Calculated properties

Cu2InGaSe4 [I-4], Si substituting for Ga, 1 in 4 | DFT-PBEsol (remark: doubtful: it includes the strain energy of another functional's geometry) | substitution energy E_sub 1.65 eV
thortveitite-type YPS, Bi substituting for Si (BiSi), 1 in 6 | DFT (r2SCAN) (remark: doubtful: it includes the strain energy of another functional's geometry) | substitution energy E_sub 8.36 eV
Mn [Fm-3m], Co substituting for Mn, 1 in 27 | DFT (r2SCAN) (remark: doubtful) | substitution energy E_sub 0.34 eV
In2GaP2Bi [P3m1], Si substituting for Bi (SiBi), 1 in 4 | LAK (remark: doubtful: it includes the strain energy of another functional's geometry) | substitution energy E_sub 0.04 eV